Calculated properties

transition-state theory on r2SCAN+rVV10 gives the reaction O-H* + Hf(NEtMe)4 → O-Hf(NEtMe)3* + HNEtMe (Hf(NEtMe)4 = tetrakis(ethylmethylamido)hafnium) at a full inhibitor layer of (dimethylamino)trimethylsilane (bound by SiMe3(NMe2) + H* → SiC3H9* + C2H7N; 2.5 per nm²) on amorphous HfO2 with 6.7 OH per nm² (1.19 nm² cell, gas at 10 Pa) (remark: not checked against measurements; a surface atom is drawn up, over an unknown barrier; from a constrained structure, not a true saddle; one patch of a glass that a learned potential made; the top may be a constrained point on the way into the layer; with estimated vibrations) a Arrhenius activation energy of the reaction from the adsorbed state (250 °C) of 1.57 eV, a log10 of the prefactor of the reaction from the adsorbed state in s⁻¹ (250 °C) of 9.4, a log10 of the rate constant of the reaction from the adsorbed state in s⁻¹ (250 °C) of -5.8, a log10 of the reverse rate constant in s⁻¹ (250 °C) of 3.5 and a log10 of the reaction probability per collision (250 °C) of -17.9.
transition-state theory on ωB97M-V//r2SCAN+rVV10 gives the reaction O-H* + AlEt3 → O-AlEt2* + C2H6 (AlEt3 = triethylaluminium) at a full inhibitor layer of (dimethylamino)trimethylsilane (bound by SiMe3(NMe2) + H* → SiC3H9* + C2H7N; 0.7 per nm²) on methylated amorphous SiO2 (a model of SiOCH), with 2.8 Si-CH3 and 1.4 OH per nm² (1.45 nm² cell, gas at 10 Pa) (remark: not checked against measurements; one patch of a glass that a learned potential made; the slab may have a lower form; with estimated vibrations) a Arrhenius activation energy of the reaction from the adsorbed state (250 °C) of 1.43 eV, a log10 of the rate constant of the reaction from the adsorbed state in s⁻¹ (250 °C) of -0.7, a log10 of the reverse rate constant in s⁻¹ (250 °C) of -10.0, a Arrhenius activation energy of desorption of the gaseous product (250 °C) of 0.25 eV, a log10 of the rate constant of desorption of the gaseous product in s⁻¹ (250 °C) of 12.5 and a log10 of the reaction probability per collision (250 °C) of -11.9.
transition-state theory on HSE06-D3(BJ)//r2SCAN+rVV10 predicts that the reaction N-H* + Hf(MeCp)2Me(OMe) → N-Hf(MeCp)2(OMe)* + CH4 (Hf(MeCp)2Me(OMe) = methoxo(methyl)bis(methylcyclopentadienyl)hafnium) at a full inhibitor layer of acetic acid (bound by AcOH + NH2* → C2H3O2* + NH3; 4.3 per nm²), less one molecule per cell, on amorphous Si3N4 with 4.3 NH2 and 4.3 NH per nm² (1.16 nm² cell, gas at 10 Pa) (remark: not checked against measurements; a spectator ligand has slipped on or left its metal; its edge-sharing tetrahedra may be unusually reactive; one patch of a glass that a learned potential made; the slab has a lower form; with estimated vibrations) has a Arrhenius activation energy of the reaction from the adsorbed state (250 °C) of 2.14 eV, a log10 of the rate constant of the reaction from the adsorbed state in s⁻¹ (250 °C) of -10.4, a log10 of the reverse rate constant in s⁻¹ (250 °C) of -7.7 and a log10 of the reaction probability per collision (250 °C) of -19.6.
transition-state theory on optB88-vdW//r2SCAN+rVV10 gives the reaction Ru(dmbd)(CO)3 → Ru(dmbd)(CO)2* + CO* (Ru(dmbd)(CO)3 = tricarbonyl(2,3-dimethylbutadiene)ruthenium) at a full inhibitor layer of ethanol (bound by EtOH → C2H5O* + ½ H2; 5.7 per nm²) on bare Ru(0001) slab (1.57 nm² surface unit cell, gas-phase pressure of 10 Pa) (remark: not checked against measurements; from a constrained structure, not a true saddle; the inhibitors move aside, over an unknown barrier; the top may be a constrained point on the way into the layer; with estimated vibrations) a Arrhenius activation energy of the reaction from the adsorbed state (250 °C) of 1.26 eV, a log10 of the rate constant of the reaction from the adsorbed state in s⁻¹ (250 °C) of 0.0, a log10 of the reverse rate constant in s⁻¹ (250 °C) of 0.0 and a log10 of the reaction probability per collision (250 °C) of -14.1.
transition-state theory on HSE06-D3(BJ)//r2SCAN+rVV10 gives the reaction O-H* + SiMe2(NMe2)2 → O-SiMe2(NMe2)* + HNMe2 (SiMe2(NMe2)2 = bis(dimethylamino)dimethylsilane) on amorphous Al2O3 with 7.2 OH per nm² (1.11 nm² cell, gas at 10 Pa) (remark: r2SCAN+rVV10 missed its lab check on sticking probabilities; a higher saddle may lie on the way; one patch of a glass that a learned potential made; the slab has a lower form) a Arrhenius activation energy of the reaction from the adsorbed state (250 °C) of 0.87 eV, a log10 of the rate constant of the reaction from the adsorbed state in s⁻¹ (250 °C) of 3.3, a log10 of the reverse rate constant in s⁻¹ (250 °C) of 11.5 and a log10 of the reaction probability per collision (250 °C) of -5.7.
transition-state theory on rev-vdW-DF2//r2SCAN+rVV10 gives the reaction HfCp(NMe2)3 → C11H22HfN3* + H* (by C-H scission; HfCp(NMe2)3 = (cyclopentadienyl)tris(dimethylamido)hafnium) at a full inhibitor layer of acetic acid (bound by AcOH → C2H3O2* + ½ H2; 7.4 per nm²) on bare W(110) slab (1.48 nm² surface unit cell, gas-phase pressure of 10 Pa) (remark: not checked against measurements; from a constrained structure, not a true saddle; the inhibitors move aside, over an unknown barrier; with estimated vibrations) a Arrhenius activation energy of the reaction from the adsorbed state (250 °C) of 4.26 eV, a log10 of the rate constant of the reaction from the adsorbed state in s⁻¹ (250 °C) of -32.8 and a log10 of the reaction probability per collision (250 °C) of -48.1.
transition-state theory on optB88-vdW//r2SCAN+rVV10 predicts that the reaction SiMe3(NMe2) → C5H14NSi* + H* (by C-H scission, on the surface's metal atoms; SiMe3(NMe2) = (dimethylamino)trimethylsilane) on bare TiN(100) (1.16 nm² cell, gas at 10 Pa) (remark: r2SCAN+rVV10 missed its lab check on sticking probabilities) has a Arrhenius activation energy of the reaction from the adsorbed state (250 °C) of 1.41 eV, a log10 of the rate constant of the reaction from the adsorbed state in s⁻¹ (250 °C) of -1.3, a log10 of the reverse rate constant in s⁻¹ (250 °C) of 1.5 and a log10 of the reaction probability per collision (250 °C) of -10.5.